CuMnO$_{2}$ (copper manganese oxide) (space group C2/m) was studied in r²SCAN+U+rVV10, where its net magnetic moment equals 0.00 μB per atom.
V$_{4}$Si$_{2}$C (space group Pbam) was studied in r2SCAN meta-GGA, where its net magnetic moment equals 0.00 μB per atom.
V$_{6}$O$_{5}$F$_{19}$ (space group Cm) was studied in r²SCAN+U+rVV10, where its net magnetic moment equals 0.00 μB per atom.
Within r2SCAN meta-GGA, ZrCrAs$_{2}$ (zirconium chromium arsenide) (space group P$\bar{3}$m1) is found to have a net magnetic moment of 0.00 μB per atom.
Within r²SCAN+U, Li$_{2}$Mn$_{3}$O$_{7}$ (lithium manganese oxide) (space group P$\bar{1}$) (remark: the magnetic order is undecided) is found to have a net magnetic moment of 0.75 μB per atom.
Within DFT (PBEsol), intermetallic Hf$_{3}$RuRh$_{4}$ (space group Pbam) is found to have a net magnetic moment of 0.00 μB per atom.
CsLi$_{2}$Sb (cesium lithium antimonide) (space group Pmmn) was studied in r²SCAN+rVV10, where its net magnetic moment equals 0.00 μB per atom.
stannite Cu$_{2}$CdSiTe$_{4}$ was studied in r2SCAN meta-GGA, where its net magnetic moment equals 0.00 μB per atom.
BiTeSe$_{4}$ (space group P2/m) was studied in rev-vdW-DF2, where its net magnetic moment equals 0.00 μB per atom.
MgCrAs (magnesium chromium arsenide) (space group Amm2) was studied in r2SCAN meta-GGA, where its net magnetic moment equals 0.00 μB per atom.
BaTh(PO4)2 (space group C2/c, monoclinic) was studied in r²SCAN0, where its net magnetic moment equals 0.00 μB per atom.
intermetallic Th$_{2}$Cu$_{2}$Sn (space group P4/mbm) was studied in r²SCAN+rVV10, where its net magnetic moment equals 0.00 μB per atom.